Computed values

MgZn3W4S16 (C2, monoclinic)
functional: PET-MAD-S 1.6 (machine-learned potential)
bulk modulus: 26 GPa

Cs2SeI6 (Fm-3m, cubic)
functional: N12
bulk modulus: 7 GPa